Computed values

Crystal & Space group & Case & Theory & Remark & Result \\
\hline
ScNi$_2$Si$_2$ & #139 & r²SCAN geometry & PBEsol & - & G/A (ballistic) across (001) 0.979 ×10¹⁵ S/m²; G/A (ballistic) across (100) 0.736 ×10¹⁵ S/m²; G/A (ballistic) across (110) 0.697 ×10¹⁵ S/m²; G/A (ballistic) across (101) 0.784 ×10¹⁵ S/m²; G/A (ballistic) across (111) 0.727 ×10¹⁵ S/m² \\
CrSi2-type TaGe$_2$ & - & r²SCAN geometry & r2SCAN & - & G/A (ballistic) across (0001) 0.389 ×10¹⁵ S/m²; G/A (ballistic) across (10$\bar{1}$0) 0.432 ×10¹⁵ S/m²; G/A (ballistic) across (11$\bar{2}$0) 0.448 ×10¹⁵ S/m²; G/A (ballistic) across (10$\bar{1}$1) 0.441 ×10¹⁵ S/m² \\
Li$_2$AgGe & #166 & r²SCAN geometry & r2SCAN + SOC & - & G/A (ballistic) across (0001) 0.174 ×10¹⁵ S/m²; G/A (ballistic) across (10$\bar{1}$0) 0.396 ×10¹⁵ S/m²; G/A (ballistic) across (11$\bar{2}$0) 0.387 ×10¹⁵ S/m²; G/A (ballistic) across (10$\bar{1}$1) 0.395 ×10¹⁵ S/m² \\
YAlSi & Cmcm & r2SCAN structure, axes a < c < b & r2SCAN + SOC & - & G/A (ballistic) across (001) 0.369 ×10¹⁵ S/m²; G/A (ballistic) across (100) 0.501 ×10¹⁵ S/m²; G/A (ballistic) across (010) 0.262 ×10¹⁵ S/m²; G/A (ballistic) across (110) 0.476 ×10¹⁵ S/m²; G/A (ballistic) across (101) 0.451 ×10¹⁵ S/m²; G/A (ballistic) across (011) 0.357 ×10¹⁵ S/m² \\
LuNi2Al3 & P6/mmm & r2SCAN structure & PBEsol & - & G/A (ballistic) across (0001) 0.500 ×10¹⁵ S/m²; G/A (ballistic) across (10$\bar{1}$0) 0.428 ×10¹⁵ S/m²; G/A (ballistic) across (11$\bar{2}$0) 0.426 ×10¹⁵ S/m²; G/A (ballistic) across (10$\bar{1}$1) 0.513 ×10¹⁵ S/m² \\
Rh$_2$B & #62 & geometry optimized at the r²SCAN level, axis convention b < a < c & LAK & - & G/A (ballistic) across (111) 0.645 ×10¹⁵ S/m² \\
CaIr$_2$B$_2$ & #70 & structure optimized with r2SCAN, axes chosen so that c > b > a & r2SCAN & - & G/A (ballistic) across (111) 0.182 ×10¹⁵ S/m² \\
B2 PdAl & - & r²SCAN geometry & r2SCAN & - & G/A (ballistic) across (001) 0.905 ×10¹⁵ S/m²; G/A (ballistic) across (110) 0.921 ×10¹⁵ S/m²; G/A (ballistic) across (111) 0.955 ×10¹⁵ S/m² \\
L12 ScGa$_3$ & - & - & TASK & not checked against measurements & G/A (ballistic) across (001) 0.801 ×10¹⁵ S/m²; G/A (ballistic) across (110) 0.795 ×10¹⁵ S/m²; G/A (ballistic) across (111) 0.777 ×10¹⁵ S/m²; orientation-averaged ballistic conductance per unit area 0.795 ×10¹⁵ S/m² \\
C15 HfMo$_2$ & - & - & r2SCAN + SOC & not checked against measurements & G/A (ballistic) across (001) 0.611 ×10¹⁵ S/m²; G/A (ballistic) across (110) 0.618 ×10¹⁵ S/m²; G/A (ballistic) across (111) 0.604 ×10¹⁵ S/m²; orientation-averaged ballistic conductance per unit area 0.616 ×10¹⁵ S/m² \\
AuCu3-type YSn3 & Pm-3m & r2SCAN structure & r2SCAN & - & G/A (ballistic) across (001) 0.841 ×10¹⁵ S/m²; G/A (ballistic) across (110) 0.811 ×10¹⁵ S/m²; G/A (ballistic) across (111) 0.805 ×10¹⁵ S/m² \\
La$_3$Ni$_4$Si$_4$ & #71 & structure optimized with r2SCAN, axes chosen so that c > b > a & r2SCAN + SOC & - & G/A (ballistic) across (001) 0.325 ×10¹⁵ S/m²; G/A (ballistic) across (100) 0.544 ×10¹⁵ S/m²; G/A (ballistic) across (010) 0.475 ×10¹⁵ S/m²; G/A (ballistic) across (110) 0.505 ×10¹⁵ S/m²; G/A (ballistic) across (101) 0.540 ×10¹⁵ S/m²; G/A (ballistic) across (011) 0.474 ×10¹⁵ S/m² \\
LuPd2Si & Pnma & r2SCAN structure, axes c < b < a & PBEsol & - & G/A (ballistic) across (001) 0.205 ×10¹⁵ S/m²; G/A (ballistic) across (100) 0.230 ×10¹⁵ S/m²; G/A (ballistic) across (010) 0.355 ×10¹⁵ S/m²; G/A (ballistic) across (110) 0.291 ×10¹⁵ S/m²; G/A (ballistic) across (101) 0.221 ×10¹⁵ S/m²; G/A (ballistic) across (011) 0.262 ×10¹⁵ S/m² \\
Sc$_4$Ir$_7$Ge$_6$ & #229 & r²SCAN geometry & PBEsol & - & G/A (ballistic) across (001) 0.287 ×10¹⁵ S/m²; G/A (ballistic) across (110) 0.307 ×10¹⁵ S/m²; G/A (ballistic) across (111) 0.313 ×10¹⁵ S/m² \\
NiPdP & #189 & r²SCAN geometry & HSE06 & - & G/A (ballistic) across (0001) 0.522 ×10¹⁵ S/m²; G/A (ballistic) across (10$\bar{1}$0) 0.509 ×10¹⁵ S/m²; G/A (ballistic) across (11$\bar{2}$0) 0.525 ×10¹⁵ S/m²; G/A (ballistic) across (10$\bar{1}$1) 0.527 ×10¹⁵ S/m² \\
CaAuAl & #62 & geometry optimized at the r²SCAN level, axis convention b < a < c & PBEsol & - & G/A (ballistic) across (001) 0.362 ×10¹⁵ S/m²; G/A (ballistic) across (100) 0.319 ×10¹⁵ S/m²; G/A (ballistic) across (010) 0.417 ×10¹⁵ S/m²; G/A (ballistic) across (110) 0.401 ×10¹⁵ S/m²; G/A (ballistic) across (101) 0.354 ×10¹⁵ S/m²; G/A (ballistic) across (011) 0.421 ×10¹⁵ S/m² \\